Calculated properties

Compound; Space group; Case; Theory; Vacuum work function [eV]
Co4ZnSi3; R3; (10-11) surface, ending in CoSi over CoSi and Co; r2SCAN; 4.61
(100)-oriented ZrGeSb surface; P4/nmm; ZrGeSb-terminated, with ZrGeSb beneath; r2SCAN; 4.14
YPdPt2; P4/mmm; (001) surface, ending in YPd over 2 Pt; r2SCAN; 3.69
(110)-oriented full-Heusler AlVFe2 surface; -; AlVFe2-terminated, with AlVFe2 beneath; r2SCAN; 4.78
Zr2ZnN; Cmcm; (001) surface, ending in Zr2ZnN over Zr2ZnN; r2SCAN; 3.44
(100)-oriented PtNiSi2 surface; P21/m; Si-terminated, with 2 Ni beneath; r2SCAN; 4.89
(110)-oriented AuGeP surface; C2; Ge-terminated, with Au beneath; r2SCAN; 4.33
(10-11)-oriented Ti2GeN surface; P63/mmc; terminated by half a layer of N, with Ge beneath; r2SCAN; 3.98
UIn3; Pm-3m; (110) surface, ending in 2 In over UIn; r2SCAN; 4.01
Pt3B; Imm2; (001) surface, ending in 3 Pt over B; r2SCAN; 5.65
(110)-oriented Sc5Ge2Te2 surface; Cmce; terminated by half a layer of Sc, with Sc and Ge beneath; r2SCAN; 3.03
BaMn2Ge2; I4/mmm; (101) surface, ending in Ge over Mn; r2SCAN; 4.47
(100)-oriented Ta5HfC4 surface; C2/m; Ta2C-terminated, with HfTaC2 beneath; r2SCAN; 4.36
(110)-oriented Hf5Si4 surface; P41212; terminated by half a layer of Hf, with 2 Si beneath; r2SCAN; 3.55
LaRu2Al2B; P4/mmm; (001) surface, ending in La over Al; r2SCAN; 2.22
Sc9Ga3O2; P-3m1; (0001) surface, ending in Sc3Ga over O; r2SCAN; 3.72
(10-11)-oriented Sn3Pt2 surface; P63/mmc; Sn-terminated, with Sn beneath; r2SCAN; 4.54
(100)-oriented InCa4O5 surface; I4/m; CaO-terminated, with CaO and InO beneath; r2SCAN; 3.62
(101)-oriented ScBa2O4 surface; I4/mmm; ScO-terminated, with O beneath; r2SCAN; 5.04
(010)-oriented CdCu2GeSe3S surface; Cm; CdGeSeS-terminated, with CuSe beneath; r2SCAN; 5.24
(001)-oriented Al3Ca2Si4 surface; Cmc21; terminated by half a layer of Ca, with 2 Si beneath; r2SCAN; 3.44
(101)-oriented Zn2CaSi2 surface; I4/mmm; terminated by half a layer of Ca, with Zn beneath; r2SCAN; 2.86
(11-20)-oriented Ru3YbB2 surface; P6/mmm; terminated by half a layer of Ru, with YbRuB2 beneath; r2SCAN; 3.93
In3Sn; P4/mmm; (001) surface, ending in 2 In over InSn; r2SCAN; 4.09